* MgZnO₂ in space group Pmc2₁ doped to 1.3×10²¹ cm⁻³ with Mo on the Zn sublattice (6.25% of sites), ordered alloy, periodic array of neutral dopants, at the undoped r2SCAN lattice, site symmetry 1, no spin-orbit coupling: LAK on r2SCAN geometries (remark: not checked against measurements; another form is close in energy, and other methods may prefer it; its carriers are neither clearly free nor bound) mean energy of the majority-spin Mo d level in the conduction band (above the valence band edge) 4.34 eV, bottom of the majority-spin Mo d level in the conduction band (above the valence band edge) 4.12 eV, top of the majority-spin Mo d level in the conduction band (above the valence band edge) 4.48 eV, filling of the majority-spin Mo d level in the conduction band 0.0 %, share on Mo of the majority-spin Mo d level in the conduction band 63 %
* cubic In₂O₃ (space group Ia-3) in which Mo replaces 3.12% of the In atoms (9.5×10²⁰ cm⁻³), periodically repeated neutral dopants, site with 6 O neighbors and point symmetry -3, r2SCAN lattice constants of the pristine host, no SOC: r2SCAN (remark: not checked against measurements; another form is close in energy, and other methods may prefer it; dopant states pin the Fermi level, so the carrier count is an estimate) mean energy of the majority-spin Mo d level in the conduction band (above the valence band edge) 2.19 eV, bottom of the majority-spin Mo d level in the conduction band (above the valence band edge) 2.06 eV, top of the majority-spin Mo d level in the conduction band (above the valence band edge) 2.27 eV, filling of the majority-spin Mo d level in the conduction band 95 %, share on Mo of the majority-spin Mo d level in the conduction band 76 %